Simulation summary

With AM05, we obtain for the hexagonal LaCu2(10-11) surface (No. 191) (10.5 Å film) a work function of 1.9 eV.
With AM05, we obtain for the (001) surface of Mo4GaS8 (F-43m) (4.8 Å film) a work function of 4.6 eV.
Calculations on the orthorhombic NbW(100) surface (No. 65) (9.6 Å film) with GGA-PBEsol yield a work function of 4.0 eV.
Calculations on the (11-20) surface of CoCu (P-6m2) (6.1 Å film) with GGA-PBEsol yield a work function of 4.6 eV.
Calculations on the (100) surface of MoIrCuAl6 (I4mm) (8.0 Å film) with r²SCAN yield a work function of 4.4 eV.
Calculations on the cubic Fe(110) surface (No. 225) (10.8 Å film) with PW91 (remark: doubtful) yield a work function of 4.1 eV. Experiment gives Fe (phase not stated) a work function of 4.5 eV (single crystal, (110) face, stepped surface).
Calculations on a (111) thin film of ZrIr3 (about 9 Å thick, with Ru for the outermost Ir) with GGA-PBEsol yield a work function of 4.5 eV.
Calculations on a neutral Te-on-Sb antisite (next to 6 Te) in a sheet of Bi2Sb2SeTe5 (20-atom cell) with HSE (remark: doubtful) yield a work function of 4.9 eV.